Formula  Symmetry  Case  Functional  Remark  Result
C15 Cr2Ti  -  antimony-for-titanium substitution, 12.5% Sb  DFT (PBEsol)  -  electronic density of states near the Fermi level (within about 0.4 eV) 0.680 states/eV per atom
tetragonal LaNiO4Sr  I4mm  (100)-oriented surface, 7.6 Å film  DFT (r2SCAN)  -  electronic density of states near the Fermi level (within about 0.2 eV) 0.117 states/eV per atom; DOS spin polarization near EF 92.50 %; maximum spin magnetic moment on a single atom 1.164 Bohr magnetons
tetragonal Al4BaGa3  P4/mmm  germanium-for-gallium substitution (8-fold site), 1 in 24  DFT (r2SCAN)  -  cell parameter a 4.586 Å; c lattice constant 8.007 Å; average bond length at the dopant site (8 nearest neighbors) 2.699 Å; relative change in mean atomic volume 0.164 %
trigonal C3NbTa2  P-3m1  (10-10)-oriented surface, 10.9 Å film  DFT (LDA)  doubtful: it includes the strain energy of another functional's geometry  surface energy 3.79 J m-2
GeSiC3  Cm  neutral Ge-on-Si antisite, 50-atom cell, from the pure elements  PET-OMAD-S (machine-learned potential)  -  ΔEf 1.42 eV
orthorhombic ClHMnO  Cmc21  aluminum-for-manganese substitution, 1 in 8  DFT (r2SCAN)  -  cell parameter a 3.431 Å; cell parameter along the b axis 6.017 Å; c lattice constant 10.30 Å; average bond length at the dopant site (3 nearest neighbors) 1.866 Å; relative change in mean atomic volume -1.886 %
trigonal Hf2Te6Ti  P-3m1  -  optPBE-vdW  -  electronic density of states near the Fermi level (within about 0.4 eV) 0.383 states/eV per atom
Pd9ZnBi2  P4/mmm  -  PET-MAD-S 1.6 (machine-learned potential)  -  C44 52.15 GPa; Poisson's ratio (Voigt–Reuss–Hill average) 0.352
rhombohedral Ag3NaS3SeZr  R3m  -  MACE-MPA-0 (machine-learned potential)  -  formation energy per atom -0.74 eV per atom
cubic AuZn  P213  (001)-oriented surface, 5.0 Å film  DFT (r2SCAN)  -  surface energy 0.75 J m-2
NpSi2  C2/c  Ta substituting for Np, 1 in 8  DFT (PBEsol)  -  cell parameter a 5.416 Å; cell parameter along the b axis 5.411 Å; c lattice constant 7.527 Å; average bond length at the dopant site (12 nearest neighbors) 2.928 Å; relative change in mean atomic volume -2.378 %
Fe6Co2PdNi3  P2/m  neutral Ni-on-Fe antisite (next to 3 Co, 4 Fe, 3 Ni and 2 Pd), 24-atom cell, from the pure elements  DFT (PBEsol)  -  ΔEf -0.17 eV
Gd2BiO2  I4/mmm  F substituting for O, 10% F  DFT (PBEsol)  -  cell parameter a 3.881 Å; c lattice constant 13.27 Å; average bond length at the dopant site (4 nearest neighbors) 2.367 Å; relative change in mean atomic volume -1.113 %
monoclinic Ga3Mg2Pd2  C2/m  (001)-oriented surface, 18.6 Å film  r2SCAN+SOC  -  surface energy 1.31 J m-2
tetragonal Mo4TaW2  I4mm  (110)-oriented surface, 6.7 Å film  DFT (PBEsol)  -  electronic density of states near the Fermi level (within about 0.2 eV) 1.028 states/eV per atom
cubic FeTa  Pm-3m  -  DFT (LDA)  -  electronic density of states near the Fermi level (within about 0.2 eV) 0.823 states/eV per atom; average Fermi velocity 4.409 10⁵ m/s; DOS spin polarization near EF 63.84 %; maximum spin magnetic moment on a single atom 0.936 Bohr magnetons; magnetocrystalline anisotropy energy E_MCA (positive favors an easy axis) 0.000 meV/atom; Ku 0.000 MJ/m³
TiNiAl5  R3m  Cd substituting for Al (site 5 of 5), 1 in 20  hybrid DFT (HSE06)  -  electronic density of states near the Fermi level (within about 0.4 eV) 0.404 states/eV per atom
beta-B4FeO7  -  aluminum-for-boron substitution (site 2 of 2), 1 in 16  hybrid DFT (HSE06)  -  calculated energy of the lowest unoccupied state relative to the highest occupied state 3.820 eV; net spin magnetic moment per cell 16 Bohr magnetons; maximum spin magnetic moment on a single atom 3.582 Bohr magnetons
monoclinic CCoFeGe2La2  Cm  (010)-oriented surface, 10.1 Å film  hybrid DFT (HSE06)  -  electronic density of states near the Fermi level (within about 0.2 eV) 0.401 states/eV per atom
Mg2Rh  -  (110) film, about 11 Å thick, with In for the outermost Mg  DFT (LDA)  -  WF 4.72 eV
triclinic FMnS5  P1  -  hybrid DFT (HSE06)  -  calculated bandgap energy 0.00 eV
tetragonal PdSr2  I4/mcm  (101)-oriented surface, 10.1 Å film  DFT (LDA)  -  WF 1.68 eV
Al6PAs5  C222  -  hybrid DFT (HSE06)  -  cell parameter a 5.647 Å; cell parameter along the b axis 16.94 Å; c lattice constant 5.647 Å
orthorhombic Ni3Rh3Zr2  Pmmm  -  PET-OMat-S (machine-learned potential)  -  cell volume per atom 14.3 Å3/atom
monoclinic Ge2Hg3Te8Zn  C2  -  BLYP+D3  doubtful: it includes the strain energy of another functional's geometry  ΔE_mix vs. I-4 Hg2GeTe4 and I-4 Zn2GeTe4 5.892 meV/atom
rhombohedral Au3Sn3Zn  R-3  -  PET-OMAD-S (machine-learned potential)  -  isotropic shear modulus μ (Hill approximation) 10.06 GPa; Young's modulus (Voigt–Reuss–Hill average) 28.47 GPa; C11 77.88 GPa; C12 65.80 GPa; C13 39.00 GPa; C33 71.12 GPa
Mg2AgInSe4  I-42m  -  DFT (PBEsol)  -  formation energy per atom -0.79 eV per atom
LaZnAs2  P4/nmm  -  DFT (PBEsol)  -  incompressibility 73 GPa
BiGaO3  P21/c  (001) surface, 15.1 Å film  r2SCAN+rVV10  -  ionisation energy 5.95 eV
monoclinic As2Ga5P3  Cm  -  DFT (r2SCAN)  -  hole eff. mass (directional harmonic avg.) 0.216 m_e
orthorhombic S2Se6TaW3  Pmm2  chlorine-for-selenium substitution (site 1 of 3), 1 in 12  r2SCAN+rVV10  -  ΔE_sub 0.25 eV
rhombohedral Au2SbSn  R3m  (11-20)-oriented surface, 8.3 Å film  DFT (PBEsol)  -  surface energy 0.48 J m-2